First-principles data

compound, symmetry, theory, result
triclinic C₁₈H₄₂O₂OsP₂, P1̄, r²SCAN+rVV10, EFG tensor eigenvalue V_zz for P -7.18 ×10²¹ V/m²; asymmetry parameter of the electric field gradient at P 0.06; EFG tensor eigenvalue V_zz for O -9.45 ×10²¹ V/m²; asymmetry parameter of the electric field gradient at O 0.09; magnitude of C_Q(O) 5.85 MHz; highest-frequency O NQR line 1.75 MHz
orthorhombic Ti₃Fe₄Ge₄, Immm, DFT-r2SCAN, EFG tensor eigenvalue V_zz for Fe -2.37 ×10²¹ V/m²; asymmetry parameter of the electric field gradient at Fe 0.21
orthorhombic Mg₅Pd₆Cu, Immm, DFT-r2SCAN, EFG tensor eigenvalue V_zz for Cu 0.71 ×10²¹ V/m²; asymmetry parameter of the electric field gradient at Cu 0.61; magnitude of C_Q(Cu) 3.78 MHz; highest-frequency Cu NQR line 2.00 MHz
trigonal Rb₃Na(SeO₃)₂, P3̄m1, DFT-r2SCAN, EFG tensor eigenvalue V_zz for O 13.8 ×10²¹ V/m²; asymmetry parameter of the electric field gradient at O 0.09; magnitude of C_Q(O) 8.56 MHz; highest-frequency O NQR line 2.56 MHz
BiCu3O2(SeO3)2Br, Pmmn, r²SCAN+U+rVV10, EFG tensor eigenvalue V_zz for Br -10.4 ×10²¹ V/m²; asymmetry parameter of the electric field gradient at Br 0.14; magnitude of C_Q(Br) 77.3 MHz; highest-frequency Br NQR line 38.8 MHz
orthorhombic Y₂Pd₂In, Cmmm, DFT-r2SCAN, EFG tensor eigenvalue V_zz for In -16.4 ×10²¹ V/m²; asymmetry parameter of the electric field gradient at In 0.31; magnitude of C_Q(In) 306 MHz; highest-frequency In NQR line 50.6 MHz
orthorhombic bismuth fluoride (BiF₃), Pnma, DFT-r2SCAN, EFG tensor eigenvalue V_zz for Bi 8.17 ×10²¹ V/m²; asymmetry parameter of the electric field gradient at Bi 0.70; magnitude of C_Q(Bi) 83.4 MHz; highest-frequency Bi NQR line 13.3 MHz
cubic MnTi₄Se₈, F4̄3m, DFT-r2SCAN, EFG tensor eigenvalue V_zz for Mn 0.23 ×10²¹ V/m²; asymmetry parameter of the electric field gradient at Mn 0.00; magnitude of C_Q(Mn) 1.83 MHz; highest-frequency Mn NQR line 0.550 MHz; EFG tensor eigenvalue V_zz for Ti 1.91 ×10²¹ V/m²; asymmetry parameter of the electric field gradient at Ti 0.07
triclinic C₇H₁₆AgB₁₁N₄, P1̄, r²SCAN+rVV10, EFG tensor eigenvalue V_zz for Ag -12.5 ×10²¹ V/m²; asymmetry parameter of the electric field gradient at Ag 0.50
triclinic Cu₃Mn(SeO₃)₄, P1̄, r²SCAN+U, EFG tensor eigenvalue V_zz for Mn -8.22 ×10²¹ V/m²; asymmetry parameter of the electric field gradient at Mn 0.87; magnitude of C_Q(Mn) 65.6 MHz; highest-frequency Mn NQR line 17.7 MHz
trigonal TlHgSbCl₆, P3̄1c, r²SCAN+rVV10, EFG tensor eigenvalue V_zz for Tl -0.45 ×10²¹ V/m²; asymmetry parameter of the electric field gradient at Tl 0.00; EFG tensor eigenvalue V_zz for Sb 0.48 ×10²¹ V/m²; asymmetry parameter of the electric field gradient at Sb 0.00; magnitude of C_Q(Sb) 6.36 MHz; highest-frequency Sb NQR line 1.91 MHz
orthorhombic KMoO₂(PO₄), Fddd, DFT-r2SCAN, EFG tensor eigenvalue V_zz for K -1.87 ×10²¹ V/m²; asymmetry parameter of the electric field gradient at K 0.01; magnitude of C_Q(K) 2.73 MHz; highest-frequency K NQR line 1.37 MHz; EFG tensor eigenvalue V_zz for Mo -6.93 ×10²¹ V/m²; asymmetry parameter of the electric field gradient at Mo 0.94
orthorhombic copper disulfide (CuS₂), Pnnm, DFT-r2SCAN, EFG tensor eigenvalue V_zz for Cu -1.42 ×10²¹ V/m²; asymmetry parameter of the electric field gradient at Cu 0.16; magnitude of C_Q(Cu) 7.57 MHz; highest-frequency Cu NQR line 3.80 MHz; EFG tensor eigenvalue V_zz for S 18.1 ×10²¹ V/m²; asymmetry parameter of the electric field gradient at S 0.16
triclinic In₅Ga₂Sn, P1̄, DFT-r2SCAN, EFG tensor eigenvalue V_zz for Ga -4.99 ×10²¹ V/m²; asymmetry parameter of the electric field gradient at Ga 0.48; magnitude of C_Q(Ga) 20.6 MHz; highest-frequency Ga NQR line 10.7 MHz; EFG tensor eigenvalue V_zz for Sn -9.37 ×10²¹ V/m²; asymmetry parameter of the electric field gradient at Sn 0.10
orthorhombic EuCr₂B₆, Immm, DFT-r2SCAN, EFG tensor eigenvalue V_zz for Eu -10.6 ×10²¹ V/m²; asymmetry parameter of the electric field gradient at Eu 0.92; magnitude of C_Q(Eu) 231 MHz; highest-frequency Eu NQR line 62.0 MHz; EFG tensor eigenvalue V_zz for Cr 4.84 ×10²¹ V/m²; asymmetry parameter of the electric field gradient at Cr 0.64
trigonal SrAlRuO₆, P312, DFT-r2SCAN, EFG tensor eigenvalue V_zz for Sr -1.86 ×10²¹ V/m²; asymmetry parameter of the electric field gradient at Sr 0.00; magnitude of C_Q(Sr) 13.7 MHz; highest-frequency Sr NQR line 2.29 MHz; EFG tensor eigenvalue V_zz for Al -0.141 ×10²¹ V/m²; asymmetry parameter of the electric field gradient at Al 0.00
rhombohedral Mg₃Ni₃PdO₈, R3̄m, r²SCAN+U, EFG tensor eigenvalue V_zz for Mg 0.32 ×10²¹ V/m²; asymmetry parameter of the electric field gradient at Mg 0.86; magnitude of C_Q(Mg) 1.54 MHz; highest-frequency Mg NQR line 0.415 MHz; EFG tensor eigenvalue V_zz for Ni 0.61 ×10²¹ V/m²; asymmetry parameter of the electric field gradient at Ni 0.15
Ba2YF7, C2/c, DFT-r2SCAN, EFG tensor eigenvalue V_zz for Ba -8.43 ×10²¹ V/m²; asymmetry parameter of the electric field gradient at Ba 0.84; magnitude of C_Q(Ba) 48.1 MHz; highest-frequency Ba NQR line 26.8 MHz; EFG tensor eigenvalue V_zz for Y -4.54 ×10²¹ V/m²; asymmetry parameter of the electric field gradient at Y 0.58
tetragonal Fr₂PdF₄, P4/mmm, DFT-r2SCAN, EFG tensor eigenvalue V_zz for Fr 17.4 ×10²¹ V/m²; asymmetry parameter of the electric field gradient at Fr 0.35; EFG tensor eigenvalue V_zz for F 14.7 ×10²¹ V/m²; asymmetry parameter of the electric field gradient at F 0.07
cubic TmNi₄Cd, F4̄3m, DFT-r2SCAN, EFG tensor eigenvalue V_zz for Tm 0.00 ×10²¹ V/m²; EFG tensor eigenvalue V_zz for Ni -1.80 ×10²¹ V/m²; asymmetry parameter of the electric field gradient at Ni 0.00; magnitude of C_Q(Ni) 7.05 MHz; highest-frequency Ni NQR line 3.52 MHz; EFG tensor eigenvalue V_zz for Cd 0.00 ×10²¹ V/m²
tetragonal Ra₂LaCu₂TaO₈, P4/mmm, r²SCAN+U, EFG tensor eigenvalue V_zz for Ra 6.54 ×10²¹ V/m²; asymmetry parameter of the electric field gradient at Ra 0.00; EFG tensor eigenvalue V_zz for La -7.53 ×10²¹ V/m²; asymmetry parameter of the electric field gradient at La 0.00; magnitude of C_Q(La) 37.5 MHz; highest-frequency La NQR line 8.04 MHz
rhombohedral CsAgIn₂Cl₈, R3̄, r²SCAN+rVV10, EFG tensor eigenvalue V_zz for In 1.16 ×10²¹ V/m²; asymmetry parameter of the electric field gradient at In 0.00; magnitude of C_Q(In) 21.6 MHz; highest-frequency In NQR line 3.61 MHz
rhombohedral Sc₄CuGaAl₂, R3̄m, DFT-r2SCAN, EFG tensor eigenvalue V_zz for Cu 0.28 ×10²¹ V/m²; asymmetry parameter of the electric field gradient at Cu 0.00; magnitude of C_Q(Cu) 1.47 MHz; highest-frequency Cu NQR line 0.736 MHz; EFG tensor eigenvalue V_zz for Ga -0.50 ×10²¹ V/m²; asymmetry parameter of the electric field gradient at Ga 0.00
tetragonal RbNa₂SbS₄, I4̄2m, r²SCAN+rVV10, EFG tensor eigenvalue V_zz for Rb -1.26 ×10²¹ V/m²; asymmetry parameter of the electric field gradient at Rb 0.00; magnitude of C_Q(Rb) 4.07 MHz; highest-frequency Rb NQR line 2.04 MHz; EFG tensor eigenvalue V_zz for Na 1.49 ×10²¹ V/m²; asymmetry parameter of the electric field gradient at Na 0.00